First-principles data

formula & system & theory & remark & E$_{TS}$ relative to the gas-phase reactant [eV] \\
\hline
reaction Ru(hfac)2(CO)2* → Ru(hfac)2(CO)* + CO* on Ru(0001) precovered with 5.0 O per nm² & 1.59 nm² cell, hfac: hexafluoroacetylacetonate & RPBE//rev-vdW-DF2 & any barrier to entering the layer is left out & 1.80 \\
reaction MoO2(acac)2* → MoO2(acac)* + acac* on Mo(110) precovered with 14.3 Zn per nm² & 1.75 nm² cell, acac: acetylacetonate & RPBE//rev-vdW-DF2 & DFT didn't follow the whole path & 1.36 \\